Formula & Symmetry & Case & Functional & Result & experimental value \\
\hline
Ge2PoO6 & C2/c & no spin & r2SCAN+rVV10 & mass per unit volume 7.43 g cm⁻³; atomization energy per atom 4.69 eV per atom & - \\
RbBa2IO6 & Fm-3m, cubic & - & r2SCAN meta-GGA & mass per unit volume 5.67 g cm⁻³; energy above the convex hull of competing phases 76 meV/atom; atomization energy per atom 4.15 eV per atom & - \\
LaZnGa & Pnma, orthorhombic & - & r2SCAN meta-GGA & mass per unit volume 6.74 g cm⁻³; energy above the convex hull of competing phases 6 meV/atom; atomization energy per atom 3.37 eV per atom; total DOS at the Fermi energy 0.32 per eV per atom & - \\
LiYGa4 & P-6m2, hexagonal & - & r2SCAN meta-GGA & mass per unit volume 5.63 g cm⁻³; energy above the convex hull of competing phases -43 meV/atom; atomization energy per atom 3.41 eV per atom; total DOS at the Fermi energy 0.07 per eV per atom & - \\
K2NiAs2 & Cmcm, orthorhombic & - & DFT (PBE) & mass per unit volume 3.36 g cm⁻³; atomization energy per atom 2.79 eV per atom; total DOS at the Fermi energy 0.65 per eV per atom & - \\
Hg2IBr & I4mm, tetragonal & - & r2SCAN+D4 & mass per unit volume 7.51 g cm⁻³; energy above the convex hull of competing phases 4 meV/atom & - \\
gallium monochloride & Fm-3m, cubic & - & DFT (PBE) & mass per unit volume 3.08 g cm⁻³; energy above the convex hull of competing phases 90 meV/atom; atomization energy per atom 2.74 eV per atom & - \\
CsScSe2 & R-3m, rhombohedral & - & r2SCAN meta-GGA & mass per unit volume 4.76 g cm⁻³; atomization energy per atom 4.28 eV per atom & - \\
NaTaCl6 & P312 & - & r2SCAN+rVV10 & mass per unit volume 3.20 g cm⁻³; energy above the convex hull of competing phases 20 meV/atom; atomization energy per atom 3.94 eV per atom & - \\
(C2H4O)(Br2) & Cmcm, orthorhombic & - & r2SCAN+D4 & mass per unit volume 2.46 g cm⁻³ & - \\
Pt9B & R3m, rhombohedral & - & DFT (PBE) & mass per unit volume 19.78 g cm⁻³; energy above the convex hull of competing phases 29 meV/atom; atomization energy per atom 5.66 eV per atom; total DOS at the Fermi energy 1.47 per eV per atom & - \\
LaYSc2O6 & P21/m, monoclinic & - & DFT (PBE) & mass per unit volume 5.27 g cm⁻³; energy above the convex hull of competing phases 29 meV/atom; atomization energy per atom 7.05 eV per atom & - \\
cesium hexabromoniobate(V) & F-43m, cubic & - & r2SCAN+rVV10 & mass per unit volume 3.97 g cm⁻³; energy above the convex hull of competing phases 34 meV/atom; atomization energy per atom 3.35 eV per atom & - \\
ZrOs2IrBe2 & Cmmm, orthorhombic & - & r2SCAN meta-GGA & mass per unit volume 13.58 g cm⁻³; energy above the convex hull of competing phases 264 meV/atom; atomization energy per atom 6.40 eV per atom; total DOS at the Fermi energy 0.67 per eV per atom & - \\
samarium nitride & Fm-3m, cubic & - & DFT (PBE) & mass per unit volume 8.38 g cm⁻³; energy above the convex hull of competing phases -1455 meV/atom; total DOS at the Fermi energy 0.02 per eV per atom & density = 8.494 g/cm³ (X-ray) \\
ZnZrF6 & R-3 & - & r2SCAN meta-GGA & mass per unit volume 3.83 g cm⁻³; energy above the convex hull of competing phases 15 meV/atom; atomization energy per atom 5.04 eV per atom & - \\